Simulation summary

Compound & Symmetry & Case & Theory & Result \\
\hline
orthorhombic W$_{2}$O$_{3}$(PO$_{4}$)$_{2}$ & No. 62 & - & r2SCAN & volume per atom 13 Å^3/atom \\
Ba5Sb3F & I4/mcm & F migration by the interstitial mechanism, charge: -1, path: the easiest that leads in all three directions & r2SCAN+rVV10 on a learned potential's paths & 3D migration barrier 1.72 eV \\